DFT results

r2SCAN+rVV10 predicts that C2/m NiPS<sub>3</sub> (001) covered by R-3m Al<sub>4</sub>C<sub>3</sub> (0001) has a W<sub>sep</sub> of 0.572 J m-2, a shortest nearest-neighbor distance across the interface of 2.74 Å and an interface dipole of -0.565 eV. r2SCAN+rVV10 gives Fm-3m Au (110) covered by Pm-3m Pd<sub>3</sub>Sn (100), fit 4 a W<sub>sep</sub> of 3.07 J m-2, a shortest nearest-neighbor distance across the interface of 2.70 Å and an interfacial contact potential of -0.0682 eV. r2SCAN+rVV10 gives Ag (111) on a LaOBr (001) (matlockite type) substrate an interface distance d<sub>int</sub> of 3.06 Å. r2SCAN+rVV10 predicts that Pt (001) on a Ga<sub>2</sub>O<sub>3</sub> (01−12) (corundum structure) substrate has an interface distance d<sub>int</sub> of 1.93 Å. r2SCAN+rVV10 predicts that Im-3m Ta(110) on R-3c LaAlO3(10-14) (remark: this method failed a lab check: work of separation) has a W<sub>sep</sub> of 2.24 J m-2. r2SCAN+rVV10 with HSE06 band edges gives the I4<sub>1</sub>/amd Mg<sub>2</sub>NF (001)/P6<sub>3</sub>/mmc WSe<sub>2</sub> (0001) heterojunction a band offset VBM(film) − VBM(substrate) of 0.114 eV and a band offset CBM(film) − CBM(substrate) of 2.37 eV. r2SCAN+rVV10 predicts that Pm-3m ScPt(110) on Fm-3m MgO(100) (remark: this method failed a lab check: work of separation) has a W<sub>sep</sub> of 0.910 J m-2. r2SCAN predicts that Ga<sub>3</sub>Ru<sub>3</sub>Co<sub>2</sub> in R3m, no. 160 has a calculated band gap of 0.00 eV. r2SCAN+rVV10 gives F-43m CdTe(110) on I41/amd ScVO4(101) a W<sub>sep</sub> of 0.334 J m-2, a shortest nearest-neighbor distance across the interface of 2.43 Å and an interface dipole of 0.655 eV. r2SCAN+rVV10 gives Pnma CaSnO<sub>3</sub> (010) covered by Pm-3m TiIr<sub>3</sub> (100) (remark: this method failed a lab check: work of separation) a W<sub>sep</sub> of 3.60 J m-2. r2SCAN predicts that the (11-22) surface of La5Si3 in P63/mcm has an E<sub>surf</sub> of 0.86 J m-2. r2SCAN with HSE06 band edges gives the Hf<sub>3</sub>Ru–amorphous HfO<sub>2</sub> interface (remark: a learned potential made the glass; doubtful) a barrier height Φ<sub>Bp</sub> of 4.49 eV.